First-principles data

1. antifluorite Mg2Ge (111), 11.0-Å-thick slab: HSE06@PBE calculated smallest direct gap 1.350 eV [lab value: bulk Mg2Ge (Fm-3m): smallest direct gap = 1.64 eV]